Computed values

Formula	Symmetry	System	Theory	Result	experiment
BaGa2H2	P-3m1, No. 164	(11-22) surface	r2SCAN+rVV10	surface energy γ 0.99 J m⁻²	-
U2PtC2	I4/mmm, No. 139	-	r2SCAN	maximum local magnetic moment 1.32 μB; net magnetization 0.48 T; unsigned degree of spin polarisation at E_F 35 %; lowest energy among non-FM spin configurations, referenced to FM 33 meV per magnetic atom	-
LiPbF3	Amm2	-	r2SCAN	V/N 12.2 Å³ per atom	-
BaCu4S3	P4/mmm, No. 123	-	r2SCAN	formation energy per atom -0.75 eV/atom	-
diamond (111) with mixed Cl/F/H termination (1/3 ML each) under +3% strain	-	-	VASP (PBE)	grafting energy E_graft 0.871 eV per site; ionisation potential I_p 6.17 eV; electron affinity 2.22 eV	-
GaAs containing 10^18.2 Cd atoms/cm³, grown at 900 °C and anion richness 0.3 (0 = anion-poor, 1 = anion-rich)	-	-	VASP (PBEsol with hybrid band edges)	log10 p (cm^-3) 18.09; log10 of the compensating charge density in cm⁻³ 14.01; dopant chemical potential relative to saturation -0.265 eV	-
BaTiN2	P4/nmm	-	PBEsol	theoretical minimum direct energy gap 0.75 eV	-
B2 MgAu	-	(221) surface	r2SCAN	vacuum work function 3.91 eV	-
beta-rubidium oxalate	-	-	r2SCAN	formation energy per atom -1.66 eV/atom	-
Mo2O5Cl2	P-1, No. 2	-	HSE06	theoretical minimum direct energy gap 2.88 eV	-
Pd3Rh overlayer on Rh-covered Pt(111) (strain +1.5%)	-	-	our DFT code (PBE)	d-band center ε_d -2.07 eV	-
ZnMo2O7	P21, No. 4	-	r2SCAN	formation energy per atom -1.97 eV/atom	-
L12 ScIr3	-	-	r2SCAN	mass per unit volume 17.16 g/cm3; decomposition energy (negative if stable) 6 meV atom⁻¹; cohesive energy (E_coh) 7.01 eV/atom; density of states at the Fermi energy 1.07 per eV per atom	-
LaIrZnGeSb	P4/nmm, No. 129	(112) surface	r2SCAN	surface energy γ 0.90 J m⁻²	-
niobium disulfide (NbS2)	P63/mmc, No. 194	-	PBE	mass per unit volume 3.96 g/cm3; decomposition energy (negative if stable) -15 meV atom⁻¹; cohesive energy (E_coh) 5.43 eV/atom; density of states at the Fermi energy 0.94 per eV per atom	density 4.41 g/cm³ (hexagonal); NbS2 (phase not stated): cohesive energy 5.68 eV per atom
3C-SiC:NV⁻ (0.53% C-13, 2.68% Si-29) at an applied strain of (+2, +2, +2)%	-	-	VASP (HSE06) and PyCCE	isotropic hyperfine coupling of ¹³C at C1 47.3 MHz; number of nuclear memories per center 0.313; spin dephasing time T_2* 3.46 µs	-